DFT results

Formula & System & Functional & Remark & Result \\
\hline
interstitial B at the Σ5 (310)[001] symmetric tilt grain boundary in CsCl-type RuAl & one solute atom per 0.84 nm² & r²SCAN & not checked against measurements & change in Griffith work of interfacial separation per solute atom (Rice-Wang, negative if embrittling), solute kept at the site where cleavage finds it 0.37 eV; change in ideal work of separation per area, solute remaining where cleavage leaves it 0.07 J/m²; energy to move an interstitial solute from bulk RuAl to the free surface, solute as found on cleavage (negative if bound) -0.98 eV \\
tetragonal (P42/nmc) ZrO2 with Er on 6.25% of the cation sites and compensating vacancies on 1.56% of the O sites & clamped to the polar phase's (111) plane at +2% biaxial strain, in its own lowest orientation, one quasi-random Zr30Er2O63 cell & LDA & not checked against measurements; the tetragonal cell is distorted, and is tetragonal only on average & direction-averaged optical permittivity 5.42 \\
(111)-oriented bixbyite-phase Y$_2$O$_3$ with HCl adsorbed on its previously bare surface at an areal density of 6.2 nm⁻² & removal of one surface atom as YCl3(g), 1.94 nm² cell & rev-vdW-DF2//r2SCAN+rVV10 & not checked against measurements; a rebuilt layer, which a real surface needn't reach; an upper bound & ΔE$_{removal}$ at the most favorable site found, with any ligands drawn from the surface 5.73 eV \\
rocksalt MgO & iron substitutional on magnesium (FeMg) & DD-RSH-CAM & this method missed its lab check on levels & no-phonon line energy for hole trapping by the defect in charge state 0 4.69 eV; Franck–Condon shift for hole capture at charge 0 1.36 eV; mean energy of the phonons coupled to hole capture by a centre of charge 0 77 meV; Huang–Rhys factor S (lower bound, hole capture, q = 0) 17.7; classical hole capture barrier from the configuration coordinate diagram (initial charge 0) 2.04 eV; vertical emission energy for radiative hole capture by the 0 state 3.33 eV \\
the gas-phase dissociative ionization e⁻ + PbOCl2 → PbCl2⁺ + O + 2 e⁻ & - & CCSD(T)//ωB97X-D3(BJ) & not checked against measurements & E$_{th}$ (thermochemical, 0 K) 11.03 eV \\
aqueous cleavage of the B-N bond of B(OH)2-NHB(NH2)2 (a cluster model of boron nitride) by H3PO4 & 3 further explicit waters, etchant at 1 mol/L, associative path & ωB97M-V/SMD//B3LYP-D4 & this method missed its lab check & ΔG of the product complex vs. separated reactants (25 °C) -28.2 kJ mol⁻¹ \\
amorphous Al$_2$O$_3$ on an amorphous InGaZn$_4$O$_7$ substrate & O atom (bonded to 1 Al at 1.74 Å and 2 In at 2.09 to 2.14 Å; 2.3 Å into the amorphous InGaZn4O7 from the interface) in a stack & HSE06 & one small model of the interface & ground-state O partial charge from intrinsic atomic orbitals -0.90 e \\
amorphous InGaZnO4 of low density (5.53 g/cm³) & O atom (neighbours Ga at 1.83 Å (which has 4 O), Ga at 1.87 Å (3 O), Zn at 1.90 Å (4 O); 3.48 Å from the defect) at an O vacancy (charge 0; the missing O was bonded to 3 In and 1 Ga; nearest metals In at 1.5 Å, Ga at 1.8 Å, In at 2.6 Å, In at 2.7 Å and Ga at 3.2 Å) & LAK on r2SCAN geometries & such values missed their lab check; a learned potential made the glass; includes a lasting rearrangement of the glass & nuclear quadrupole coupling constant C_Q of ¹⁷O 5.16 MHz; electric field gradient asymmetry parameter 0.58 \\